Simulation summary

trigonal PtSSe3Sn in P3m1, neutral Cu in an interstitial position, 24-atom supercell by vdW-DF-cx -> density of electronic states g(E) within roughly 0.4 eV on either side of the Fermi level 0.233 states/eV per atom
rocksalt CdO, (001) slab, 14.1 Å thick film by hybrid DFT (HSE06) -> IP 5.7 eV
monoclinic ordered Ge0.2Si0.8 in C2, neutral native Si interstitial, 30-atom supercell, Ge-rich conditions by DFT (r2SCAN) (remark: doubtful: it includes the strain energy of another functional's geometry) -> defect formation energy 4.5 eV
trigonal CTaTi in P3m1, (11-20) slab, 10.7 Å thick film by optB88-vdW -> density of electronic states g(E) within roughly 0.2 eV on either side of the Fermi level 0.810 states/eV per atom